Simulation summary

A surface Hf atom (bonded to 6 O, and to O of the adsorbate; 1.0 Å below the adsorbate-free surface's top heavy atom) beside reacted acetylacetone (enol) (split into C5H7O2 (on Hf) and H (on O)) on hydroxylated monoclinic HfO2(001), with 7.6 bridging OH per nm² (coverage 0.95 per nm²) was studied in r2SCAN ΔSCF on r2SCAN+rVV10 geometries (remark: its lab check passed, but had no case like this; its calibration, in a metal, may not carry over; other products may be lower; less sure for a transition metal in a compound), where its Hf 4f7/2 XPS binding energy referred to the vacuum level of the surface before adsorption and calibrated to a single measured peak equals 21.71 eV.

A Hf atom (in Cl3H2HfO3Si; bonded to 3 O, and to 2 O of the surface) of the adsorbed product of the step Hf-O-H* + SiCl4 → Hf-O-SiCl3* + HCl (earlier: HfCl4 binds at O-H and loses Cl as HCl, then H2O replaces the grafted group's Cl with OH, releasing HCl (three times)) on α-cristobalite SiO2(101) with 4.9 single silanols per nm² (coverage 0.61 per nm²) was studied in PBEsol ΔSCF on r2SCAN+rVV10 geometries (remark: its lab check passed, but had no case like this; its calibration, in a metal, may not carry over; the product may have lower forms; less sure for a transition metal in a compound), where its Hf 4f7/2 XPS binding energy referred to the vacuum level of the surface before adsorption and calibrated to a single measured peak equals 22.61 eV.